PBE+D3(BJ) run on ordered HfBr1.5Cl1.5 [No. 8], ε_biax = +2% in the (001) plane finished: longest distance from Cl to its first shell of neighbours = 2.571 Å, strain normal to the (001) plane = -0.953 %
WC run on Sn2C3Si3 [No. 8], +2.25% strain along the [001] axis, no transverse cell relaxation finished: density of states within about 0.2 eV of the Fermi level = 0.159 states/eV per atom